Calculated properties

According to DFT (LDA), the neutral V_Ag defect (site 2 of 2) in tetragonal Ag3CuI4 [I-42m] (32-atom cell, from the pure elements) has a defect formation energy of -0.2 eV.
At the DFT (r2SCAN) level, the neutral V_Ir defect in tetragonal Zr2IrNi3Si4 [P-4m2] (40-atom cell, from the pure elements) shows a defect formation energy of 2.2 eV.
According to PET-OMat-S (machine-learned potential), the neutral C_i defect in triclinic MgAg8Sn2 [P-1] (33-atom cell, from the pure elements) has a defect formation energy of 3.4 eV.
At the MACE-MPA-0+D3(BJ) (machine-learned potential) level, the neutral Se_Te defect in tetragonal Al2TeSe4 [I4/m] (28-atom cell, from the pure elements) shows a defect formation energy of 0.3 eV.
According to DFT (r2SCAN), a neutral Ga interstitial in AgGa7 [Fm-3m] (32-atom cell, Ag-rich) (remark: doubtful: it includes the strain energy of another functional's geometry) has a defect formation energy of 0.5 eV.
According to rev-vdW-DF2, the neutral V_Hf defect (next to 6 Hf, 1 Sc and 5 Zr) in triclinic Sc3Hf4Zr4 [P-1] (44-atom cell, from the pure elements) (remark: doubtful: it includes the strain energy of another functional's geometry) has a defect formation energy of 2.2 eV.
At the SevenNet-l3i5+D3(BJ) (machine-learned potential) level, the neutral Se_i defect in tetragonal CsNaSe [P4/nmm] (24-atom cell, from the pure elements) shows a defect formation energy of 0.6 eV.
According to MS-PBEl, the neutral V_Ba defect (site 1 of 3) in monoclinic Ba7Au2In2 [C2/m] (33-atom cell, from the pure elements) (remark: doubtful: it includes the strain energy of another functional's geometry) has a defect formation energy of 1.4 eV.
According to SevenNet-l3i5 (machine-learned potential), the neutral V_Pt defect (site 1 of 5) in tetragonal Sc3TaPt12 [P4/mmm] (32-atom cell, from the pure elements) has a defect formation energy of 1.8 eV.
According to DFT (r2SCAN), the neutral V_Si defect (site 2 of 2) in trigonal Ta2MoSi2C5 [P3m1] (40-atom cell, from the pure elements) has a defect formation energy of 4.3 eV.
At the MS0 level, the neutral V_C defect (next to 2 Hf, 1 Nb and 3 Ta) in monoclinic HfTa4Nb2C7 [C2/m] (28-atom cell, from the pure elements) (remark: doubtful: it includes the strain energy of another functional's geometry) shows a defect formation energy of 0.5 eV.
At the DFT (r2SCAN) level, the neutral P_In defect in tetragonal Pt4InP [P4/mmm] (24-atom cell, from the pure elements) shows a defect formation energy of 1.4 eV.